{"compound": "clean TiN(100) versus amorphous SiO2 with a surface OH density of 4.1 per nm²", "system": "initial uptake of HfCl4 after the inhibitor pyridine (100 Pa; a full layer wherever it stays), precursor at 10 Pa", "method": "transition-state theory on r2SCAN+rVV10 (no better than guessing on published processes)", "remark": "this method missed its lab check on sticking probabilities; first steps on ideal surfaces, not a film's selectivity; one patch of a glass that a learned potential made; the slab has a lower form; this approach missed its lab check on selectivity; uptake on TiN(100) is rough", "lg of the uptake rate on TiN(100) relative to that on SiO2, at 150 °C": -17.8}